Calculated properties

When Ru<sub>2</sub>RhNiAl<sub>4</sub> (Pmm2, orthorhombic) is calculated with vdW-DF2, the atomic volume is 13.9 Å^3/atom.
As measured, unstrained TiNi (phase not stated) has a band gap of 0 eV (metallic, no gap). When TiNi (Pmma, orthorhombic) (same cell size and shape as TiPd) is calculated with HSE, the calculated energy band gap is 0.00 eV.